Computed values

With PET-MAD-S 1.6 (machine-learned potential), we obtain for Ba3SrCa2Mg2 in Immm an energy of mixing ΔE_mix (reference states: Ba3Sr3Mg2 and Ba3Ca3Mg2, both in space group Immm) of 2.285 meV per atom.